Computed values

HSE06 gives LaScCu2O4 in P-3m1 a computed energy gap of 3.58 eV.

HSE06 predicts that tetragonal VMgGe in P4/nmm (P = 2 GPa) has a computed energy gap of 0.00 eV.